Calculated properties

## β-H2CoO2, -1.5% biaxial strain in the (0001) plane
HSEsol results
highest spin moment of any atom: 2.713 μB

## CuCd2MgO4 (space group Amm2)
DFT-LDA results
highest spin moment of any atom: 0.000 μB

## Bi2FeGaO6 (space group R3)
DFT (r2SCAN) results
highest spin moment of any atom: 4.068 μB

## NiFeP2S6 (space group C2)
rev-vdW-DF2 results
highest spin moment of any atom: 3.089 μB